DFT results

* amorphous indium gallium zinc oxide with an atomic ratio of In:Ga:Zn = 1:4:1, O atom (neighbours Ga at 1.82 Å (which has 4 O), Ga at 1.87 Å (5 O), Ga at 2.03 Å (5 O); 2.81 Å from the defect) at an O vacancy (charge 0; the missing O was bonded to 1 In and 2 Ga; nearest metals Ga at 1.8 Å, In at 1.8 Å, Ga at 2.6 Å, Ga at 3.3 Å and Ga at 3.3 Å): DFT (r2SCAN) (remark: such values missed their lab check; a learned potential made the glass) oxygen-17 quadrupolar coupling C_Q 4.99 MHz, electric field gradient asymmetry parameter 0.53
* amorphous Ga-Zn oxide (Ga:Zn = 5:1), O atom (bonded to 2 Ga and 1 Zn; 3.97 Å from the defect) at an O vacancy with one H 2.9 Å away (charge -1; as H on metal; the missing O was bonded to 3 Ga; the metals nearest to the vacant site are Ga at 1.6 Å, Ga at 1.6 Å, Ga at 2.1 Å, Ga at 3.4 Å and Ga at 3.4 Å): LAK on r2SCAN geometries (remark: such values missed their lab check; a learned potential made the glass; metals trap two of the electrons) oxygen-17 quadrupolar coupling C_Q 3.63 MHz
* a-Ga₂O₃, O atom (bonded to 3 Ga at 1.81 to 1.99 Å), undefected host, quenched structure no. 8: DFT (r2SCAN) (remark: such values missed their lab check; a learned potential made the glass) oxygen-17 quadrupolar coupling C_Q 3.54 MHz, electric field gradient asymmetry parameter 0.23
* amorphous indium gallium zinc oxide with an atomic ratio of In:Ga:Zn = 1:2:1, O atom (bonded to 1 In, 1 Ga and 1 Zn; 3.17 Å from the defect) at interstitial H (charge -1; as a hydroxyl; nearest metals Zn at 2.2 Å, Ga at 2.2 Å, In at 2.7 Å, Zn at 2.8 Å and Ga at 3.1 Å): LAK on r2SCAN geometries (remark: such values missed their lab check; a learned potential made the glass; metals trap two of the electrons, and in HSE06 such forms are almost never as stable as charge +1) oxygen-17 quadrupolar coupling C_Q 5.00 MHz
* amorphous indium gallium zinc oxide with an atomic ratio of In:Ga:Zn = 1:1:4, O atom (bonded to 1 In, 1 Ga and 2 Zn at 1.87 to 2.14 Å) (the lower in coupling of 2 such), undefected host, quenched structure no. 5: DFT (r2SCAN) (remark: such values missed their lab check; a learned potential made the glass) oxygen-17 quadrupolar coupling C_Q -2.55 MHz, electric field gradient asymmetry parameter 0.80
* amorphous gallium zinc oxide with an atomic Ga:Zn ratio of 1:5, O atom (bonded to 1 Ga and 3 Zn; 3.05 Å from the defect) at an O vacancy (charge +2; the missing O was bonded to 1 Ga and 2 Zn; nearest metals Zn at 2.0 Å, Zn at 2.7 Å, Ga at 2.7 Å, Zn at 2.8 Å and Zn at 3.0 Å): HSE06 on r2SCAN geometries (remark: such values missed their lab check; a learned potential made the glass; includes a lasting rearrangement of the glass) oxygen-17 quadrupolar coupling C_Q 1.99 MHz
* amorphous In-Ga-Zn oxide (In:Ga:Zn = 4:1:1), O atom (bonded to 1 In, 1 Ga and 2 Zn; 3.78 Å from the defect) at interstitial H (charge -1; as H on metal; nearest metals Ga at 1.6 Å, Zn at 1.8 Å, In at 2.5 Å, Zn at 2.7 Å and Ga at 3.1 Å): HSE06 on r2SCAN geometries (remark: such values missed their lab check; a learned potential made the glass; usually not the lowest form at this charge; includes a lasting rearrangement of the glass) oxygen-17 quadrupolar coupling C_Q -3.34 MHz
* amorphous indium gallium zinc oxide with an atomic ratio of In:Ga:Zn = 1:3:2, O atom (bonded to 1 In and 3 Ga; to 1 In and 2 Ga without the defect; 3.54 Å from the defect) at an O vacancy holding two H (charge +2; as one H on metal and a hydroxyl; the missing O was bonded to 1 Ga and 3 Zn; nearest metals Zn at 1.8 Å, Zn at 1.9 Å, Ga at 2.2 Å, Zn at 2.9 Å and Ga at 3.3 Å): DFT (r2SCAN) (remark: such values missed their lab check; a learned potential made the glass) oxygen-17 quadrupolar coupling C_Q 1.78 MHz, electric field gradient asymmetry parameter 0.81
* amorphous indium zinc oxide with an atomic In:Zn ratio of 1:1, O atom (bonded to 2 In and 2 Zn; 3.81 Å from the defect) at an O vacancy holding one H (charge +1; as H on metal; the missing O was bonded to 3 In; nearest metals In at 1.9 Å, In at 2.3 Å, In at 2.6 Å, Zn at 3.3 Å and Zn at 3.3 Å): LAK on r2SCAN geometries (remark: such values missed their lab check; a learned potential made the glass; includes a lasting rearrangement of the glass) oxygen-17 quadrupolar coupling C_Q -1.14 MHz
* amorphous indium zinc oxide with an atomic In:Zn ratio of 1:5, O atom (bonded to 4 Zn; 2.39 Å from the defect) at interstitial H (charge -1; as H on metal; nearest metals Zn at 1.7 Å, Zn at 1.8 Å, Zn at 2.2 Å, Zn at 2.7 Å and Zn at 2.7 Å): LAK on r2SCAN geometries (remark: such values missed their lab check; a learned potential made the glass; usually not the lowest form at this charge) oxygen-17 quadrupolar coupling C_Q -1.50 MHz
* amorphous indium gallium zinc oxide with an atomic ratio of In:Ga:Zn = 2:3:1, O atom (bonded to 2 In and 1 Ga; 2.31 Å from the defect) at an O vacancy holding one H (charge -1; as H on metal; the missing O was bonded to 1 In, 2 Ga and 1 Zn; nearest metals Ga at 1.6 Å, Ga at 1.8 Å, Zn at 2.5 Å, In at 2.8 Å and Ga at 3.3 Å): HSE06 on r2SCAN geometries (remark: such values missed their lab check; a learned potential made the glass; metals trap two of the electrons, and in HSE06 such forms are almost never as stable as charge +1) oxygen-17 quadrupolar coupling C_Q 5.75 MHz
* amorphous indium zinc oxide with an atomic In:Zn ratio of 5:1, O atom (bonded to 4 In at 2.11 to 2.25 Å), undefected host, quenched structure no. 7: HSE06 on r2SCAN geometries (remark: such values missed their lab check; a learned potential made the glass) oxygen-17 quadrupolar coupling C_Q 2.17 MHz
* amorphous In-Ga-Zn oxide (In:Ga:Zn = 2:1:3), O atom (bonded to 2 In and 2 Zn; 3.14 Å from the defect) at an O vacancy holding one H (charge +1; as H on metal; the missing O was bonded to 1 Ga and 3 Zn; nearest metals Zn at 1.8 Å, Zn at 2.0 Å, Zn at 2.3 Å, Ga at 2.9 Å and Zn at 3.4 Å): DFT (r2SCAN) (remark: such values missed their lab check; a learned potential made the glass) oxygen-17 quadrupolar coupling C_Q 1.52 MHz, electric field gradient asymmetry parameter 0.22
* amorphous gallium zinc oxide with an atomic Ga:Zn ratio of 1:2, O atom (bonded to 1 Ga and 3 Zn; 3.42 Å from the defect) at an O vacancy holding two H (charge +2; as one H on metal and a hydroxyl; the missing O was bonded to 1 Ga and 3 Zn; nearest metals Zn at 1.7 Å, Zn at 2.0 Å, Zn at 2.9 Å, Ga at 3.0 Å and Zn at 3.1 Å): DFT (r2SCAN) (remark: such values missed their lab check; a learned potential made the glass; includes a lasting rearrangement of the glass) oxygen-17 quadrupolar coupling C_Q -1.98 MHz, electric field gradient asymmetry parameter 0.81
* amorphous In-Ga-Zn oxide (In:Ga:Zn = 5:1:6), O atom (bonded to 2 In and 1 Zn; 1.52 Å from the defect) at interstitial H (charge +1; as a hydroxyl; nearest metals Zn at 2.2 Å, In at 2.5 Å, Zn at 2.5 Å, In at 2.5 Å and In at 2.6 Å): DFT (r2SCAN) (remark: such values missed their lab check; a learned potential made the glass) oxygen-17 quadrupolar coupling C_Q 3.95 MHz, electric field gradient asymmetry parameter 0.25
* amorphous indium gallium oxide with an atomic In:Ga ratio of 2:1, O atom (bonded to 2 In and 1 Ga; 2.99 Å from the defect) at an O vacancy holding one H (charge +1; as H on metal; the missing O was bonded to 2 In and 2 Ga; nearest metals Ga at 2.0 Å, In at 2.0 Å, In at 2.2 Å, Ga at 2.5 Å and Ga at 3.7 Å): LAK on r2SCAN geometries (remark: such values missed their lab check; a learned potential made the glass) oxygen-17 quadrupolar coupling C_Q 4.99 MHz
* a-In₂O₃, O atom (bonded to 4 In; to 3 In without the defect; 3.40 Å from the defect) at an O vacancy with one H 3.8 Å away (charge -1; as H on metal; the missing O was bonded to 3 In; the metals nearest to the vacant site are In at 1.8 Å, In at 1.9 Å, In at 2.2 Å, In at 3.5 Å and In at 3.5 Å): HSE06 on r2SCAN geometries (remark: such values missed their lab check; a learned potential made the glass; it may ionize in a larger cell; metals trap two of the electrons, and in HSE06 such forms are almost never as stable as charge +1) oxygen-17 quadrupolar coupling C_Q -2.96 MHz
* amorphous indium gallium zinc oxide with an atomic ratio of In:Ga:Zn = 3:1:1, O atom (bonded to 3 In and 1 Zn; 3.58 Å from the defect) at an O vacancy with one H 4.0 Å away (charge -1; as H on metal; the missing O was bonded to 2 In and 2 Zn; the metals nearest to the vacant site are Ga at 1.6 Å, In at 1.6 Å, Zn at 2.1 Å, Ga at 3.2 Å and Zn at 3.4 Å): HSE06 on r2SCAN geometries (remark: such values missed their lab check; a learned potential made the glass; it may ionize in a larger cell; metals trap two of the electrons, and in HSE06 such forms are almost never as stable as charge +1) oxygen-17 quadrupolar coupling C_Q 2.18 MHz
* amorphous indium gallium oxide with an atomic In:Ga ratio of 1:2, O atom (bonded to 2 In and 1 Ga at 1.82 to 2.12 Å), undefected host, quenched structure no. 4: DFT (r2SCAN) (remark: such values missed their lab check; a learned potential made the glass) oxygen-17 quadrupolar coupling C_Q 4.99 MHz, electric field gradient asymmetry parameter 0.09
* amorphous In-Ga-Zn oxide (In:Ga:Zn = 1:3:6), O atom (bonded to 2 Ga and 1 Zn; 1.77 Å from the defect) at interstitial H (charge +1; as a hydroxyl; nearest metals Zn at 2.3 Å, Zn at 2.4 Å, Zn at 2.5 Å, Ga at 2.8 Å and Zn at 2.8 Å): DFT (r2SCAN) (remark: such values missed their lab check; a learned potential made the glass) oxygen-17 quadrupolar coupling C_Q -3.10 MHz, electric field gradient asymmetry parameter 0.87
* amorphous indium gallium oxide with an atomic In:Ga ratio of 1:5, O atom (bonded to 1 In and 2 Ga; 3.07 Å from the defect) at an O vacancy (charge 0; the missing O was bonded to 3 Ga; nearest metals Ga at 1.7 Å, Ga at 2.2 Å, Ga at 2.2 Å, Ga at 3.4 Å and Ga at 3.5 Å): LAK on r2SCAN geometries (remark: such values missed their lab check; a learned potential made the glass; includes a lasting rearrangement of the glass) oxygen-17 quadrupolar coupling C_Q 4.15 MHz
* amorphous indium zinc oxide with an atomic In:Zn ratio of 2:1, O atom (of a hydroxyl; neighbours In at 2.19 Å (which has 6 O), In at 2.22 Å (6 O), In at 2.25 Å (6 O); H at 1.012 Å; 1.01 Å from the defect) at interstitial H (charge +1; as a hydroxyl; nearest metals In at 2.6 Å, In at 2.7 Å, In at 2.8 Å, In at 2.9 Å and In at 3.0 Å): LAK on r2SCAN geometries (remark: such values missed their lab check; a learned potential made the glass) oxygen-17 quadrupolar coupling C_Q -4.46 MHz, electric field gradient asymmetry parameter 0.23
* amorphous gallium zinc oxide with an atomic Ga:Zn ratio of 1:1, O atom (neighbours Ga at 1.82 Å (which has 4 O), Zn at 2.01 Å (3 O), Zn at 2.07 Å (4 O), Ga at 2.10 Å (5 O); 2.61 Å from the defect) at an O vacancy with one H 2.2 Å away (charge -1; as H on metal; the missing O was bonded to 1 Ga and 3 Zn; the metals nearest to the vacant site are Zn at 1.5 Å, Zn at 1.9 Å, Zn at 2.1 Å, Ga at 2.3 Å and Ga at 3.4 Å): HSE06 on r2SCAN geometries (remark: such values missed their lab check; a learned potential made the glass; the structure isn't a minimum in HSE06; metals trap two of the electrons) oxygen-17 quadrupolar coupling C_Q -3.92 MHz, electric field gradient asymmetry parameter 0.06
* amorphous indium gallium zinc oxide with an atomic ratio of In:Ga:Zn = 3:2:1, O atom (bonded to 1 In, 1 Ga and 1 Zn; to 2 In, 1 Ga and 1 Zn without the defect; 2.47 Å from the defect) at interstitial H (charge -1; as a hydroxyl; nearest metals Ga at 2.5 Å, Ga at 2.6 Å, Ga at 2.6 Å, In at 2.8 Å and In at 2.8 Å): DFT (r2SCAN) (remark: such values missed their lab check; a learned potential made the glass; it may ionize in a larger cell; metals trap two of the electrons, and in HSE06 such forms are almost never as stable as charge +1; includes a lasting rearrangement of the glass) oxygen-17 quadrupolar coupling C_Q 3.70 MHz, electric field gradient asymmetry parameter 0.59